Calculated properties

| Compound | Symmetry | System | Theory | Remark | Result |
|---|---|---|---|---|---|
| PtRhFe | No. 129 | - | GGA-PBEsol | - | formation enthalpy -0.09 eV atom⁻¹ |
| Sn4CuAg4Au | No. 6 | +2% (001) biaxial strain, out-of-plane dimension fixed | GGA-PBEsol | doubtful | DOS within ~0.2 eV of EF 0.328 states/eV per atom |
| Sc5AsS4 | Immm | - | r²SCAN | - | bulk modulus B0 102 GPa |
| MgPbS2 | No. 166 | at a pressure of 1.5 GPa | r²SCAN | - | theoretical min. direct gap 1.918 eV |
| W2Al2O7 | No. 12 | at a pressure of 2.5 GPa | r2SCAN+SOC | - | DOS within ~0.4 eV of EF 0.250 states/eV per atom |
| MnGeN2 | P63/mmc | - | HSE06 | - | transverse elastic wave velocity in the polycrystal 4.832 km/s; θD^el 723.1 K |
| Zn3Mn2Hf | No. 123 | lattice parameters set to HfTi2Zn3 values | LDA | - | DOS within ~0.2 eV of EF 0.600 states/eV per atom; spin polarization near EF 0.80 %; largest on-site spin moment 3.021 Bohr magnetons |
| Ru7Fe | No. 225 | lattice parameters set to TiRu7 values | r²SCAN | - | mean nearest-neighbor separation 2.692 Å; mean bond length between the Fe site and its 12 nearest neighbours 2.692 Å |
| thallium astatide | No. 225 | - | LDA | - | atomic volume 41.2 Å3/atom |
| Ga3InN3Sb | No. 8 | - | r²SCAN | - | mean bond length between the Ga site and its 3 nearest neighbours 1.932 Å |
| Sb7O5F11 | C2 | - | CAM-B3LYP | - | theoretical min. direct gap 7.846 eV |
| NbZr2Hf2S10 | No. 156 | +1% (0001) biaxial strain, out-of-plane dimension fixed | r2SCAN+D3(BJ) | - | DOS within ~0.4 eV of EF 0.192 states/eV per atom; strain energy per atom 2.238 meV/atom; average in-plane normal stress (+ tensile, − compressive) 1.742 GPa |
| SnCd2S2Te | No. 139 | lattice parameters set to Pb2SnS2Te values | LDA | - | DOS within ~0.2 eV of EF 0.149 states/eV per atom |
| PtAl2SrO6 | No. 148 | - | GGA-PBEsol | - | transverse elastic wave velocity in the polycrystal 3.287 km/s; θD^el 465.1 K |
| Pb4PdPtCa2 | No. 38 | - | vdW-DF-C09 | doubtful: it includes the strain energy of another functional's geometry | formation enthalpy -0.50 eV atom⁻¹ |
| Pd2NiIn | P4/mmm | - | WC | - | atomic volume 14.9 Å3/atom |